Formula  Space group  System  Functional  Remark  Lowest stable net charge [e]
InAlP2  P-4m2  K on In's site  DD-RSH-CAM  a further charge may be stable  -2
ZrSiO4  I41/amd  interstitial Mn  DD-RSH-CAM  a lower state may be missing; a charge may not be stable; the carriers may be the host's own; this method missed its lab check  -1